{"compound": "SrGa2Zn2 intermetallic", "space_group": "Imm2, no. 44", "method": "DFT (LDA)", "average DOS within approximately ±0.2 eV of the Fermi level [states/eV per atom]": 0.357}
{"compound": "strontium titanium tantalum oxide Sr2TiTaO6", "space_group": "P4/mmm, no. 123", "method": "DFT-r2SCAN", "average DOS within approximately ±0.2 eV of the Fermi level [states/eV per atom]": 0.210}
{"compound": "alpha-SnO", "method": "PBE+D3(BJ)", "average DOS within approximately ±0.2 eV of the Fermi level [states/eV per atom]": 0.034}
{"compound": "Pd2Pt2GeSi3", "space_group": "Pm, no. 6", "system": "under 15 GPa pressure", "method": "DFT-r2SCAN", "average DOS within approximately ±0.2 eV of the Fermi level [states/eV per atom]": 0.218}